Calculated properties

crystal & case & theory & remark & potential energy change ΔE$_{pot}$ from the resting slab and far-off projectile [eV] \\
\hline
α-quartz (SiO$_2$) (0001) with 9.7 geminal silanols per nm² and 5.6 per nm² of added HCl & one impact of a neutral 25 eV Ar atom, incident along the normal, aimed at a point 0.1 Å from the highest Si atom, on a line that passes 1.22 Å from Cl 0.6 Å above the top and 0.10 Å from Si 1.1 Å below the top, slab at 0 K, at the moment of the greatest force on the projectile & r2SCAN+rVV10 on r2SCAN geometries & not checked against measurements; one trajectory, not a mean & 7.47 \\